Compound	Symmetry	Functional	Remark	Energy of mixing ΔE_mix (reference states: SrSnO3 and SrZrO3, both in space group I4/mcm) [meV per atom]
SnZr3Sr4O12	P4/m	SevenNet-0+D3(BJ) (machine-learned potential)	doubtful: the cell and its end members may not have kept one structure	-10.01